Calculated properties

clean (110) surface of tungsten, reaction Hf(NMe2)4 → Hf(NMe2)3* + NMe2* (Hf(NMe2)4 = tetrakis(dimethylamido)hafnium) at a full inhibitor layer of butyl(dimethylamino)dimethylsilane (bound by SiMe2(nBu)(NMe2) → SiC8H20N* + ½ H2; 2.0 per nm²), 1.48 nm² cell, gas at 10 Pa | transition-state theory on r²SCAN+rVV10 (remark: not checked against measurements; with estimated vibrations) | log10(A / s⁻¹) for the reaction from the adsorbed state at 250 °C: 8.2 | log10[k(250 °C)/s⁻¹] for the adsorbed precursor state reacting: -15.4